DFT results

According to r2SCAN, Ba2Ta2O7 [Imma] (under +3.6% shear between [001] and [010]) (remark: without LO-TO splitting) has a highest-frequency Γ mode without LO–TO splitting of 866 1/cm.
At the r2SCAN+D3(BJ) level, In2BiSbS2 [Cm] (remark: without LO-TO splitting) shows a highest-frequency Γ mode without LO–TO splitting of 275 1/cm.
According to r2SCAN+D3(BJ), SnMoS3Te [P3m1] (P = 4 GPa) (remark: without LO-TO splitting) has a highest-frequency Γ mode without LO–TO splitting of 442 1/cm.
According to MACE-MPA-0 (machine-learned potential), PdAgN2 [P6_3/mmc] (remark: without LO-TO splitting) has a highest-frequency Γ mode without LO–TO splitting of 531 1/cm.